First-principles data

[HSE06] Al2SbAs [P-4m2], niobium on the aluminum site, atomically ordered alloy: closest niobium–arsenic distance, charge state +1 = 2.52 Å, displacement of Nb from the lattice site in charge state +1 = 0.21 Å, closest niobium–arsenic distance, charge state 0 = 2.56 Å, displacement of Nb from the lattice site in charge state 0 = 0.14 Å